[r2SCAN+U] LiMnCrF6 (lithium manganese chromium fluoride) [P42nm]: decomposition energy ΔE_d (compound minus competing phases) = 8 meV/atom
[DFT-r2SCAN] CsTlSr2Cl6 (cesium thallium strontium chloride) [I4/mmm]: decomposition energy ΔE_d (compound minus competing phases) = 96 meV/atom
[r2SCAN+rVV10] Ba2La6O11 (barium lanthanum oxide) [R-3m]: decomposition energy ΔE_d (compound minus competing phases) = 10 meV/atom, cohesive energy of the solid = 6.77 eV/atom
[r2SCAN+rVV10] BiAu3I6 (bismuth gold iodide) [P312]: decomposition energy ΔE_d (compound minus competing phases) = 37 meV/atom